GGA-PBEsol gives SrVF6 (No. 166) a shear modulus (Hill average) of 13.88 GPa, a Young's modulus (Hill average) of 38.83 GPa, an elastic constant C11 of 85.32 GPa, an elastic constant C12 of 63.77 GPa, an elastic constant C13 of 38.43 GPa and an elastic constant C33 of 121.9 GPa.
HSE06 hybrid DFT predicts that Rh2ZnSi2 (P4/mbm) (remark: without LO-TO splitting) has a highest zone-center phonon frequency of 450 cm-1.
r2SCAN meta-GGA predicts that DyRu2P2 (I4/mmm) has a formation energy of -1.2 eV/atom.
HSE06 hybrid DFT predicts that Ba3As5PN8O6 (No. 1) has a highest zone-centre vibration of the computed cell of 1115 cm⁻¹ and an energy of mixing from Ba3P6N8O6 and Ba3As6N8O6 in the P-3 structure of 0.030 meV/atom.
evGW0@r2SCAN predicts that H2InI3Br2 (No. 1) has a calculated band gap of 4.9 eV.
GGA-PBEsol predicts that SbTeS (No. 12) (on the lattice of BiTeS) has a lowest optical phonon at the zone centre (negative if imaginary) of 10.83 cm⁻¹.
r2SCAN meta-GGA gives TiTaWMo (No. 35) a formation energy of 0.0 eV/atom.
PET-OMAD-S (machine-learned potential) gives PdAu2In (No. 225) (remark: without LO-TO splitting) a highest zone-center phonon frequency of 150 cm-1.
LMBJ gives InGaBAs3 (Imm2) a mean electron effective mass of 0.11 m_e.
r2SCAN meta-GGA gives ZrIrCoAl (No. 216) (+1.2% biaxial strain in the (001) plane) a lowest optical phonon at the zone centre (negative if imaginary) of 160.3 cm⁻¹.
HSE06 hybrid DFT predicts that RbPN2 (Fd-3m) (remark: doubtful) has a hole mass (harmonic mean over directions) of 0.673 m_e.
GGA-PBEsol gives SrNi3ZnAl (P2/m) a longitudinal speed of sound in a polycrystal of 5.186 km/s, a transverse speed of sound in a polycrystal of 2.829 km/s and an elastic Debye temperature of 377.7 K.
WC predicts that Sc3SnTe2 (No. 71) (remark: doubtful: it includes the strain energy of another functional's geometry) has a formation energy of -1.0 eV/atom.
GGA-PBEsol predicts that Fe2CoGe (No. 123) (remark: doubtful: the cell and its end members may not have kept one structure) has an energy of mixing from Fe3Ge and Co3Ge in the Pm-3m structure of -14.86 meV/atom.
GLLB-SC gives zinc titanium nitride (No. 122) a mean electron effective mass of 0.83 m_e.
BEEF-vdW gives Nb4InB2P (No. 187) a volume of 16 Å³/atom.
r2SCAN meta-GGA predicts that Ni2PtAg3Bi6 (R-3) (+1% biaxial strain in the (0001) plane, other dimensions held) has a density of states within about 0.4 eV of the Fermi level of 0.384 states/eV per atom, an energy relative to the unstrained cell of 2.603 meV/atom and a mean in-plane stress, positive in tension of 1.695 GPa.
PET-OMAD-S (machine-learned potential) gives Lu4CS3 (No. 139) an elastic constant C44 of 38.02 GPa, a Poisson's ratio (Hill average) of 0.276, a longitudinal speed of sound in a polycrystal of 4.284 km/s, a transverse speed of sound in a polycrystal of 2.383 km/s and an elastic Debye temperature of 301.2 K.
r2SCAN+rVV10 predicts that RuNO2F6 (Cmmm) (at 4.5 GPa) has a net magnetic moment of 0.3 μB/atom.
GGA-PBEsol gives In2TeS (No. 31) (+1.2% uniaxial strain along [001]) a longest distance from In to its first shell of neighbours of 2.882 Å and a mean transverse strain of -0.669 %.
r2SCAN0 gives Cd2Zn2S3Se (No. 35) (+1.2% uniaxial strain along [010]) a calculated band gap of 3.2 eV.
PET-OMat-S (machine-learned potential) gives Au3TeSe3Br (No. 160) a shear modulus (Hill average) of 7.91 GPa, a Young's modulus (Hill average) of 20.31 GPa, an elastic constant C11 of 63.44 GPa, an elastic constant C12 of 26.46 GPa, an elastic constant C13 of 9.11 GPa and an elastic constant C33 of 6.80 GPa.
OFR2 gives Co2NiAl (No. 123) a calculated band gap of 0.0 eV.
r2SCAN meta-GGA predicts that Mg4Te3O (No. 215) has a volume of 26 Å³/atom.